tetragonal (P42/nmc) Hf0.5Zr0.5O2 with Ge on 6.25% of the cation sites and uncompensated vacancies on 3.12% of the O sites, stress-free, one quasi-random Hf15Zr15Ge2O62 cell by r²SCAN (remark: the same calculation in r2SCAN+rVV10 missed its lab check; the tetragonal cell has distorted in this method) -> energy above the polar orthorhombic phase (Pca2_1) 9.8 meV per formula unit
Ti-doped antipolar orthorhombic Pbca ZrO$_{2}$ with 12.5% of the cation sites occupied by Ti, σ = 0, single SQS configuration, Zr$_{28}$Ti$_{4}$O$_{64}$ by PBEsol (remark: not checked against measurements) -> energy above the polar orthorhombic phase (Pca2_1) -5.8 meV per formula unit